Simulation summary

chd* → cyclo[CH2CHCHCHCHCH]* + H* over iridium (111) precovered with 2.9 CH2CHCH2 adsorbates per nm², 1.03 nm² cell, chd: 1,3-cyclohexadiene by rev-vdW-DF2 (remark: this method missed its lab check on clean surfaces' barriers; the layer rearranges into a higher form than its reference, and a lower one may exist) → activation energy from the adsorbed reactant 0.64 eV, ΔE_TS relative to the clean surface (gas-phase reference for both) 0.85 eV
decomposition of SiCl2I* into SiClI* and Cl* over Ni/Si-terminated NiSi(010) (lattice constants ordered b < a < c) by optB88-vdW//rev-vdW-DF2 (remark: the same calculation in rev-vdW-DF2 missed its lab check) → activation energy from the adsorbed reactant 0.22 eV
HF* → F* + H* on Si-terminated tetragonal MoSi2(112) with 9.7 F/nm² precoverage, surface cell area 1.24 nm² by rev-vdW-DF2 (remark: this method missed its lab check on clean surfaces' barriers; the surface itself rearranges; may include a further rebuilding of the surface) → activation energy from the adsorbed reactant 0.65 eV, E_TS − E(separately adsorbed products) 1.37 eV, transition-state energy relative to the gas-phase reactant 0.34 eV, ΔE_TS relative to the clean surface (gas-phase reference for both) 0.25 eV
the reaction CHCHCHC* → CHCHCH* + C* on Rh(100) by rev-vdW-DF2 (remark: this method missed its lab check) → activation energy from the adsorbed reactant 0.69 eV
the reaction CH2CHC* → CHCHC* + H* on Al-terminated D023-ZrAl3(110) by rev-vdW-DF2 (remark: this method missed its lab check) → activation energy from the adsorbed reactant 1.30 eV
the reaction SiI2CH3* → SiICH3* + I* on Sc/Si-terminated ScSi(010) (axes c < a < b) by optB88-vdW//rev-vdW-DF2 (remark: the same calculation in rev-vdW-DF2 missed its lab check; further bonds break past the saddle; the top lies below the separated reactants or products) → activation energy from the adsorbed reactant 0.05 eV
reaction Al(Me-amd)Cl2* → AlCl2* + Me-amd* on Al/Cu-terminated θ-CuAl2(101), Me-amd: N,N'-dimethylacetamidinate by RPBE//rev-vdW-DF2 → activation energy from the adsorbed reactant 0.37 eV, transition-state energy relative to the gas-phase reactant 0.29 eV
N2O* → NO* + N* step on the (0001) facet of Ru precovered with 1.3 DMPD per nm², 1.59 nm² cell, dmpd: 2,4-dimethylpentadienyl by rev-vdW-DF2 (remark: this method missed its lab check on clean surfaces' barriers) → activation energy from the adsorbed reactant 0.19 eV, E_TS − E(separately adsorbed products) 2.30 eV, transition-state energy relative to the gas-phase reactant -1.31 eV
surface reaction SiFCH3(ads) → SiCH3(ads) + F(ads) on C49-TiSi2(021) with Si termination (lattice parameters a < c < b) by RPBE//rev-vdW-DF2 → activation energy from the adsorbed reactant 0.63 eV
surface reaction HCl(ads) → Cl(ads) + H(ads) on Ni(111) by optB88-vdW//rev-vdW-DF2 (remark: the same calculation in rev-vdW-DF2 missed its lab check; the path may rise further; only an estimate, as no saddle converged) → activation energy from the adsorbed reactant 0.05 eV, transition-state energy relative to the gas-phase reactant -0.21 eV
reaction Al(CH3CH(CH2)CH3)(dmap)* → Al(CH3CH(CH2)CH3)* + dmap* on Al/Cu-terminated η2-CuAl(001) (axes b < c < a), dmap: 1-dimethylamino-2-propoxide by rev-vdW-DF2 (remark: this method missed its lab check; DFT didn't follow the whole path) → activation energy from the adsorbed reactant 1.42 eV
reaction AlH(CH3)2* → Al(CH3)2* + H* on Al-terminated γ-TiAl(110) precovered with 7.3 Br per nm², surface cell area 1.37 nm² by r²SCAN+rVV10//rev-vdW-DF2 (remark: the same calculation in rev-vdW-DF2 missed its lab check on clean surfaces' barriers; the surface itself rearranges; the layer has a lower arrangement that the search missed; the barrier may be too high, as the path starts above the reactants' lowest state; the saddle has no imaginary mode on a rigid slab; may include a further rebuilding of the surface; the slab's lower magnetic state isn't used) → activation energy from the adsorbed reactant 0.99 eV
the reaction Co(tmeda)Cl2* → Co(CH3N(CH2)CH2CH2N(CH3)CH3)Cl2* + H* on Co/Si-terminated CoSi(100) precovered with 14.1 Si per nm², 1.56 nm² cell, tmeda: tetramethylethylenediamine by r²SCAN+rVV10//rev-vdW-DF2 (remark: the same calculation in rev-vdW-DF2 missed its lab check on clean surfaces' barriers; the surface itself rearranges; an adsorbed state may be short-lived; the energy of spin polarization is rev-vdW-DF2's; the slab's lower magnetic state isn't used) → activation energy from the adsorbed reactant 1.71 eV
bond scission in adsorbed HfNF2 yielding HfF2* + N* on the Hf/N termination of HfN(100) by optB88-vdW//rev-vdW-DF2 (remark: the same calculation in rev-vdW-DF2 missed its lab check; the saddle has no imaginary mode on a rigid slab; a much lower path may exist) → activation energy from the adsorbed reactant 2.82 eV
the reaction TaNI3* → TaI3* + N* on N-terminated ε-TaN(10-11) by rev-vdW-DF2 (remark: this method missed its lab check) → activation energy from the adsorbed reactant 2.73 eV
reaction Ni(CH2CHCH2)(Cp)* → Ni(cyclo[CCHCHCHCH])(CH2CHCH2)* + H* on Ni-terminated δ-Ni2Si(100) (axes b < a < c) precovered with 4.8 I per nm², surface cell area 1.05 nm² by optB88-vdW//rev-vdW-DF2 (remark: the same calculation in rev-vdW-DF2 missed its lab check on clean surfaces' barriers; the layer rearranges into a higher form than its reference, and a lower one may exist) → activation energy from the adsorbed reactant 1.88 eV, transition-state energy relative to the gas-phase reactant 0.83 eV
reaction MoHCp(CO)3* → MoHCp(CO)2* + CO* on Mo(110) precovered with 9.1 CO per nm², surface cell area 1.75 nm² by r²SCAN+rVV10//rev-vdW-DF2 (remark: the same calculation in rev-vdW-DF2 missed its lab check on clean surfaces' barriers; the saddle has no imaginary mode on a rigid slab) → activation energy from the adsorbed reactant 0.06 eV, ΔE_TS relative to the clean surface (gas-phase reference for both) 1.44 eV
dissociation of adsorbed AlCl into adsorbed Al and adsorbed Cl on Al/Ru-terminated RuAl(110) by optB88-vdW//rev-vdW-DF2 (remark: the same calculation in rev-vdW-DF2 missed its lab check) → activation energy from the adsorbed reactant 0.66 eV, transition-state energy relative to the gas-phase reactant -2.29 eV
NH2(ads) → NH(ads) + H(ads) on Al-terminated Ni2Al3(10-11) by r²SCAN+rVV10//rev-vdW-DF2 (remark: the same calculation in rev-vdW-DF2 missed its lab check) → activation energy from the adsorbed reactant 1.66 eV
the reaction AlH(CH3)2* → AlH(CH3)* + CH3* on Al-terminated Al3Ta(110) precovered with 17.2 Al per nm², 1.4 nm² cell by RPBE//rev-vdW-DF2 (remark: the barrier may be too high, as the path starts above the reactants' lowest state) → activation energy from the adsorbed reactant 0.46 eV, transition-state energy relative to the gas-phase reactant -0.13 eV, ΔE_TS relative to the clean surface (gas-phase reference for both) 0.39 eV
isomerization of adsorbed cyclo[C(CH3)N(CH3)SiHN(CH3)] to adsorbed SiHN(C(CH3)(NCH3))(CH3) on the (0001) facet of Co by r²SCAN+rVV10//rev-vdW-DF2 (remark: the same calculation in rev-vdW-DF2 missed its lab check; DFT didn't follow the whole path) → activation energy from the adsorbed reactant 0.06 eV
elementary step Co(CH2CHCH2)(CO)* → Co(CH2CHCH2)* + CO* on CoSi2(110) with mixed Co/Si termination by r²SCAN+rVV10//rev-vdW-DF2 (remark: the same calculation in rev-vdW-DF2 missed its lab check) → activation energy from the adsorbed reactant 0.28 eV
the reaction IrCl(CO)3* → IrCl(CO)2* + CO* on Al/Ir-terminated IrAl(110) precovered with 7.8 H per nm², 1.02 nm² cell by r²SCAN+rVV10//rev-vdW-DF2 (remark: the same calculation in rev-vdW-DF2 missed its lab check on clean surfaces' barriers; a bond is so stretched that an adsorbate may be little more than its pieces; an adsorbed state may be short-lived; the layer rearranges into a higher form than its reference, and a lower one may exist; further bonds break past the saddle) → activation energy from the adsorbed reactant 0.54 eV
the reaction Al(CH3CH(CH2)CH3)2(acac)* → Al(CH3CH(CH2)CH3)(acac)* + CH3CH(CH2)CH3* on Al-terminated NiAl(100), acac: acetylacetonate by rev-vdW-DF2 (remark: this method missed its lab check) → activation energy from the adsorbed reactant 0.43 eV, transition-state energy relative to the gas-phase reactant -3.01 eV
reaction SiH3Cl* → SiH3* + Cl* on Ru/Si-terminated CsCl-type RuSi(110) precovered with 13.4 O per nm², surface cell area 0.97 nm² by r²SCAN+rVV10//rev-vdW-DF2 (remark: the same calculation in rev-vdW-DF2 missed its lab check on clean surfaces' barriers; the surface itself rearranges; the layer rearranges into a lower form than its reference; it may split as it lands; the layer has a lower arrangement that the search missed; the barrier may be too high, as the path starts above the reactants' lowest state; counts from the reactant's rearranged layer; the top may be too high, as its layer is in a higher form than the reactant's; may include a further rebuilding of the surface) → activation energy from the adsorbed reactant 2.44 eV